We ran r2SCAN meta-GGA on In7GaO12 [C2/c, #15] and found that its electronic part of the relative permittivity (ε_el) is 4.30, its ionic permittivity is 6.60, its n is 2.07, its refractive index anisotropy (Δn) is 0.003, its reflectance R (hν < E_g) is 0.122 and its electronic polarizability α_e is 31.7 Å³ per formula unit.

We ran r²SCAN and r²SCAN+rVV10 on C2H8NNaO6P2 [P-1, #2] and found that its electronic part of the relative permittivity (ε_el) is 2.46, its ionic permittivity is 2.01, its n is 1.57, its refractive index anisotropy (Δn) is 0.047, its reflectance R (hν < E_g) is 0.049 and its electronic polarizability α_e is 14.5 Å³ per formula unit.

We ran r²SCAN and HSE06 on Gd2HfO5 [C2/c, #15] and found that its electronic part of the relative permittivity (ε_el) is 3.87, its ionic permittivity is 16.5, its n is 1.97, its refractive index anisotropy (Δn) is 0.072, its reflectance R (hν < E_g) is 0.106 and its electronic polarizability α_e is 13.5 Å³ per formula unit.

We ran HSE06 hybrid DFT on cation-ordered rocksalt Li3NbO4 and found that its electronic part of the relative permittivity (ε_el) is 3.55, its n is 1.88, its refractive index anisotropy (Δn) is 0.000, its reflectance R (hν < E_g) is 0.094 and its electronic polarizability α_e is 8.12 Å³ per formula unit.